Crystal & Space group & System & Method & Remark & Result \\
\hline
ferroelectric NaNO2 & - & - & r2SCAN & doubtful & hole mass (harmonic mean over directions) 9.317 m_e \\
L1₁-ordered PtCu & - & (0001) plane strained biaxially by +1% & r2SCAN & - & resistivity times mean free path, ρλ (along c) 16.64 10⁻¹⁶ Ω m²; energy relative to the unstrained cell 2.954 meV/atom; mean in-plane stress, positive in tension 3.634 GPa \\
MgZn2Se3 & I-4m2, No. 119 & - & MS2 & - & electron effective mass 0.15 electron masses \\
Li2IBr & P4/mmm, No. 123 & - & PBEsol & doubtful: the cell and its end members may not have kept one structure & energy of mixing from LiBr and LiI in the Fm-3m structure 26.30 meV/atom \\